First-principles data

erbium-doped ZrO<sub>2</sub> in the polar Pca2_1 phase, Er on 6.25% of cation sites with compensating V_O on 1.56% of O sites, (111) film, -2% biaxial strain, Zr<sub>30</sub>Er<sub>2</sub>O<sub>63</sub> SQS cell, single domain, axis 1 = long axis, axis 3 ∥ P (fluorite reference) by LDA (remark: not checked against measurements) => elastic constant C11 413 GPa, elastic constant C22 393 GPa, elastic constant C33 373 GPa, elastic constant C23 140 GPa, elastic constant C13 156 GPa, elastic constant C12 193 GPa
a-InGaZnO<sub>4</sub> (cooling rate 3 K/ps), O atom (bonded to 3 Ga; 2.90 Å from the defect) at an O vacancy holding one H (charge +1; as H on metal; the missing O was bonded to 1 In, 1 Ga and 2 Zn; nearest metals Zn at 1.8 Å, In at 2.2 Å, Zn at 2.3 Å, Zn at 3.0 Å and Ga at 3.1 Å) by LAK on r2SCAN geometries (remark: such values missed their lab check; a learned potential made the glass) => quadrupole coupling C_Q of ¹⁷O 4.79 MHz
Sn substituting for one Si atom in the top layer of the Ni/Si-terminated NiSi(111) surface, shortest axis b, longest axis c by rev-vdW-DF2 => height of Sn above the clean surface's top atoms 0.62 Å, displacement of Sn from the lattice site 0.68 Å, distance from Sn to the nearest Ni 2.66 Å, distance from Sn to the nearest Si 2.90 Å, Bader charge of Sn 0.41 e, largest displacement of a host atom 0.10 Å
Al(CH3CH(CH2)CH3)(acac) adsorbed on Al-terminated θ-CuAl2(001), acac: acetylacetonate by rev-vdW-DF2 (remark: this method missed its lab check) => formation energy (against Al(s), CH4(g), H2O(g) and H2(g)) 4.19 eV
NiAs-type PtBi (P63/mmc), r2SCAN structure by LAK + Boltzmann transport with a constant mean free path (remark: the same calculation in r2SCAN missed its lab check) => apparent carrier density from the size of the mean Hall coefficient at 295 K 4.74 ×10²² cm⁻³, Hall mobility at 295 K per nm of mean free path 1.32 cm²/(V s)
perovskite-type BaTiO<sub>3</sub> co-doped on the Ti sublattice with 1 Mg and 2 Ta per 8 formula units, most favorable arrangement found, cell and ions relaxed, space group Cm (No. 8), referred to pseudo-cubic axes a ≤ b ≤ c by PBEsol on r2SCAN+rVV10 geometries (remark: not checked against measurements) => mean Born effective charge of Ta along a 7.77 e, mean Born effective charge of Ta along b 6.80 e, mean Born effective charge of Ta along c 6.80 e, mean Born effective charge of Ti along a 5.90 e, mean Born effective charge of Ti along b 6.08 e, mean Born effective charge of Ti along c 6.08 e
loss of one O atom from adsorbed MoO<sub>2</sub>Br<sub>2</sub> to the Mo(111) surface, leaving MoOBr<sub>2</sub>* and O* by optB88-vdW//rev-vdW-DF2 (remark: the same calculation in rev-vdW-DF2 missed its lab check; it probably has a faster way to split) => activation barrier from the adsorbed reactant 0.69 eV, energy of the transition state relative to the gas-phase reactant -5.65 eV
cyclo[CH(O)CH2CH2CHCHCH2CH2CH] adsorbed on Ru(0001) by rev-vdW-DF2 => shortest bond from adsorbate O to surface Ru 1.97 Å, shortest bond from adsorbate C to surface Ru 2.18 Å, shortest bond from adsorbate H to surface Ru 1.80 Å, O-C bond length within the adsorbate 1.41 Å, longest C-C bond length within the adsorbate 1.54 Å, longest C-H bond length within the adsorbate 1.20 Å
bare TiN(100) slab, phenylphosphonic acid adsorbed, at a gas pressure of 10 Pa, in a 1.16 nm² simulation cell by transition-state theory on optB88-vdW//r2SCAN+rVV10 (remark: not checked against measurements) => log10 of the equilibrium fractional coverage by the intact molecule, ignoring reactions (250 °C) 0.0
CHC adsorbed on Si/Ti-terminated Ti<sub>5</sub>Si<sub>3</sub>(0001), supercell area of 1.44 nm² by rev-vdW-DF2 (remark: the program warned about an electronic state) => mean Bader charge per adsorbate (5.6 per nm²) -2.08 e, work function (6.9 per nm²) 4.16 eV, mean Bader charge per adsorbate (6.9 per nm²) -2.03 e
migration of the C atom deeper into C54-type TiSi<sub>2</sub> at its Si-terminated (111) surface, axes a < b < c, 1.5 C atoms/nm², from its most stable site up to 2.15 Å deep to that 2.15 to 4.3 Å deep by rev-vdW-DF2 + harmonic transition-state theory (remark: not checked against measurements; the clean surface is partly reconstructed; a host atom moved far off its site) => log10 of the rate constant in s⁻¹ (200 °C) 2.4, log10 of the rate constant in s⁻¹ (300 °C) 4.3, log10 of the rate constant in s⁻¹ (400 °C) 5.6
(10-14) facet of NiCl<sub>2</sub>, reaction NiH* + Cl* → Ni vacancy + NiHCl(g) at a top Ni atom (originally bonded to 5 Cl), 1.44 nm² supercell by r2SCAN+rVV10 (remark: not checked against measurements; a state may be metastable) => desorption energy of the etch product 3.08 eV
the gas-phase ligand exchange WCl6 + AlH(CH3)2 → WHCl5 + Al(CH3)2Cl by transition-state theory with Eckart tunneling on ωB97M-V//ωB97X-D3(BJ) (remark: not checked against measurements) => log10 of the rate constant in cm³ molecule⁻¹ s⁻¹ (100 °C, high-pressure limit) -16.1, log10 of the rate constant in cm³ molecule⁻¹ s⁻¹ (200 °C, high-pressure limit) -15.6, log10 of the rate constant in cm³ molecule⁻¹ s⁻¹ (300 °C, high-pressure limit) -15.2, log10 of the rate constant in cm³ molecule⁻¹ s⁻¹ (400 °C, high-pressure limit) -14.9
dissociation of adsorbed SiH<sub>2</sub> into adsorbed SiH and an adsorbed H atom on Si-terminated PtSi(011) (axes b < a < c) by r2SCAN+rVV10//rev-vdW-DF2 (remark: the same calculation in rev-vdW-DF2 missed its lab check) => activation barrier from the adsorbed reactant 0.65 eV
Pd<sub>2</sub>Si (No. 189), free-standing (0001) nanofilm (thickness 0.55 nm), 3 atomic layers thick, each surface Pd/Si-terminated and cut 1.75 Å above the underlying Pd/Si layer, T = 300 K, current in the [11-20] direction by PBEsol on rescaled r2SCAN geometries (remark: not checked against measurements) => ballistic conductance per width (Fermi level shifted by -0.2 eV) 2.66 G₀/nm, ballistic conductance per width (Fermi level shifted by -0.1 eV) 3.43 G₀/nm, ballistic conductance per width (Fermi level shifted by +0.1 eV) 6.96 G₀/nm, ballistic conductance per width (Fermi level shifted by +0.2 eV) 6.63 G₀/nm
bare W(110), C atom (bonded to 3 H and Si; one of 3 alike) of intact adsorbed SiMe3Cl, coverage 0.88 per nm² by RPBE ΔSCF on r2SCAN+rVV10 geometries (remark: not checked against measurements; at best metastable, as a reacted form is lower) => core-level C 1s binding-energy shift (relative to C bonded to 3 H and Si in gaseous SiMe3Cl, after adding the adsorbate-free surface's work function) -1.01 eV